Formula	Space group	Case	Method	Remark	Result
AgBiInNi2	P3m1	-	LAK	-	D(E) averaged from about 0.2 eV below to about 0.2 eV above E_F 0.343 states/eV per atom
VSe2	-	sheet	LDA	-	D(E) averaged from about 0.2 eV below to about 0.2 eV above E_F 0.746 states/eV per atom; DOS spin polarization near E_F -9.89 %; max. atomic spin moment m_s 0.225 μ_B
Mg2O2SSe	R3m	-	AM05	-	D(E) averaged from about 0.2 eV below to about 0.2 eV above E_F 0.255 states/eV per atom
CoFe4	R-3m	-3.6% (0001) biaxial strain, out-of-plane dimension fixed	LDA	doubtful	D(E) averaged from about 0.2 eV below to about 0.2 eV above E_F 1.451 states/eV per atom